DFT results

crystal  symmetry  system  functional  remark  result
reaction N2H4* → NH2NH* + H* on Ru(10-15) precovered with 1.2 DMBD per nm²  -  1.69 nm² cell, dmbd: 2,3-dimethylbutadiene  RPBE//rev-vdW-DF2  the clean surface's cell may differ in width  TS energy shift, covered minus clean surface, gas-referenced 0.15 eV
slab model of the monoclinic Hf0.5Zr0.5O2 (010) surface (P21/c, free-standing, 6 cation layers)  -  Hf and Zr in alternate planes, with 2 × (O replaced by 2 F) on each face per 27 Å² cell  HSE06 on r2SCAN+rVV10 geometries  not checked against measurements; the k-mesh can miss a band edge  ionisation energy I measured to the upper of the slab's two vacuum levels 9.96 eV; ionization energy of the surface with the lower vacuum level 9.05 eV; E_vac − E_CBM at the surface with the higher vacuum level 4.44 eV; electron affinity χ at the face with the lower vacuum level 3.53 eV
β-Si3N4  P63/m  Cd on Si's site, charge -1, spin 1/2, about Cs symmetry, nucleus: Si with 4 N at 1.73 to 1.74 Å, 3.3 Å from the atom with the most spin, mean of 2 alike  DD-PBE0 on HSE06 geometries  -  Voronoi spin population of the atom -0.001 electrons
magnesium monoxide (MgO)  -  Al–Ti complex (AlMg–TiMg), charge 0, spin 3/2, about C2v symmetry, nucleus: Ti with 6 O at 2.23 to 2.24 Å, part of the defect and with the most spin  DD-PBE0 on HSE06 geometries  transition-metal guests' couplings missed their lab check; the orbital term is left out, and may be large  dipolar hyperfine constant T for ⁴⁷Ti (A∥ = a_iso + 2T) -0.65 MHz
hydroxylated (101) surface of α-cristobalite SiO2, 4.9 OH nm⁻², all single silanols  -  reaction O-Ru(C5H5)* + O3 → O-Ru(C5H5O3)* (oxidant's insertion; following O-H* + RuCp2 → O-Ru(C5H5)* + CpH; the grafted Ru is bonded to one O and one OH of the surface), 1.63 nm² cell  rev-vdW-DF2//r2SCAN+rVV10  not checked against measurements; a barrierless path may exist; a spin crossing wasn't calculated; its electronic state is in doubt; one determinant describes ozone poorly; the surface has already gained unpaired spins  activation barrier relative to the adsorbed state 0.84 eV
glassy SiO_x at x = 1.75 (Si40O70 structural model)  -  reaction Si-Si + HBr → Si-Br + H-Si of one molecule with one Si-Si bond, at one 2.3 Å bond picked for a low product, with the attacked Si bonded to 3 O and 1 Si, and the leaving Si to 3 O and 1 Si at angles of 110°, 110° and 111° to the bond, in the product  r2SCAN+rVV10  the glass is a bond-switching model  partial charge of the attacked silicon from Bader analysis 3.16 e; leaving Si Bader charge 3.13 e; net atomic charge of the molecule's Br from Bader analysis -0.68 e; QTAIM charge of the transferred H atom -0.67 e
ordered In0.5Al0.5P  P-4m2  Si-for-Al substitution (SiAl), with the pure elements as reservoirs  r2SCAN with HSE06 band edges  not checked against measurements  defect formation enthalpy with the Fermi energy at midgap 1.40 eV; thermodynamically stable charge state at E_F = E_VBM + E_g/2 1 e
indium gallium oxide (amorphous, 1 In per 2 Ga)  -  O atom (bonded to 2 In and 1 Ga; 3.39 Å from the defect) at interstitial H (charge -1; as a hydroxyl; nearest metals Ga at 2.4 Å, Ga at 2.5 Å, Ga at 2.6 Å, Ga at 2.6 Å and In at 2.8 Å)  LAK on r2SCAN geometries  such values missed their lab check; a learned potential made the glass; metals trap two of the electrons, and in HSE06 such forms are almost never as stable as charge +1; includes a lasting rearrangement of the glass  ¹⁷O QCC (C_Q) 3.25 MHz
baddeleyite (zirconium(IV) oxide)  -  C–Mg complex (CO–MgZr), charge -1, spin 1/2, on the O site with 3 Zr at a mean 2.09 Å, about C1 symmetry, nucleus: Mg with 6 O at 2.03 to 2.43 Å and 1 C at 2.50 Å, part of the defect, 2.5 Å from the atom with the most spin  hybrid DFT (HSE06)  this charge is never the stable one  magnesium-25 quadrupole coupling constant eQV_zz/h -4.91 MHz; nuclear quadrupole coupling asymmetry η 0.81; Voronoi spin population of the atom 0.003 electrons
pristine In0.5Ga0.5As(110)  -  surface Ga atom (bonded to 3 As, and to Cl of the adsorbate; 0.4 Å below the adsorbate-free surface's top heavy atom) beside reacted Si2Cl6 (split into Cl5Si2 (on As) and Cl (on Ga)), coverage 0.69 per nm²  PBEsol ΔSCF on r2SCAN+rVV10 geometries  its lab check passed, but had no case like this; the alloy is an ordered stand-in; its calibration, in a metal, may not carry over; other products may be lower  BE(Ga 2p3/2) relative to E_vac of the surface prior to adsorption (single-line experimental calibration) 1121.73 eV
pristine p(2×2)-reconstructed Ge(100) with buckled dimers  -  N atom (bonded to 2 C and Ti; one of 2 alike) of intact adsorbed Ti(NMe2)4, coverage 0.78 per nm²  r2SCAN on r2SCAN+rVV10 geometries  less sure, as electrons probably drifted into a level that the hole pulls down  Q_Bader of N (final state, incl. core-hole charge) -1.18 e; screening electrons gained by the adsorbate with the core hole (Bader count, which overstates charge transfer) 0.45
indium gallium oxide (amorphous, 3 In per 1 Ga)  -  O atom (neighbours Ga at 1.85 Å (which has 5 O), In at 2.05 Å (5 O), In at 2.12 Å (5 O); 2.39 Å from the defect) at an O vacancy (charge +2; the missing O was bonded to 3 In and 1 Ga; nearest metals In at 2.2 Å, Ga at 2.2 Å, In at 2.3 Å, In at 2.5 Å and In at 3.3 Å), 1 eV broadening, energy scale calibrated to ZnO's measured peak  r2SCAN with a full core hole  such values missed their lab check; a learned potential made the glass; the structure isn't a minimum in HSE06  O K-edge XANES peak energy (peak 5 of 5) 544.8 eV
tungstenite (tungsten(IV) sulfide)  P6_3/mmc  Nb–vacancy complex (NbW–VS), 2H polytype, at the measured lattice, charge -1, atom: Nb with 5 S at 2.42 to 2.44 Å and 2 W at 3.05 Å, part of the defect  DFT (r2SCAN)  -  ground-state q_Bader(Nb) 1.49 e
single Sb-for-Ni substitution 3.3 Å under the mixed Ni–Si termination of NiSi(010)  -  axes b < a < c  r2SCAN+rVV10 on rescaled rev-vdW-DF2 geometries  the same calculation in rev-vdW-DF2 missed its lab check on pure metals; metastable, as a structure with a displaced host atom lies over 1 eV lower  Sb_Ni defect formation energy with chemical potentials from gas-phase SbH3 minus 3/2 H2 for Sb and the ferromagnetic elemental solid for Ni 3.26 eV; E_segr from a like site at 5.0 Å depth to this site (negative if exothermic) -0.19 eV
In-Ga-Zn oxide (amorphous, 2:3:1 metal atomic ratio)  -  Zn atom (bonded to 4 O; 3.74 Å from the defect) at an O vacancy with one H 2.5 Å away (charge -1; as H on metal; the missing O was bonded to 2 Ga and 1 Zn; the metals nearest to the vacant site are Ga at 1.4 Å, Zn at 1.6 Å, Ga at 2.9 Å, Ga at 3.4 Å and Zn at 3.4 Å)  DFT (r2SCAN)  such values missed their lab check; a learned potential made the glass; metals trap two of the electrons, and in HSE06 such forms are almost never as stable as charge +1  ⁶⁷Zn quadrupolar coupling constant C_Q 30.7 MHz; asymmetry parameter of the nuclear quadrupole interaction 0.45
aqueous [Ca(HSO4)(H2O)7]⁺  -  square antiprismatic, singlet, ligand bound by 1 sulfuryl O, protonated at sulfuryl O; ligand, in any protonation state: sulfate  B3LYP-D4/C-PCM with no outer waters  -  highest ν_harm 3852 cm⁻¹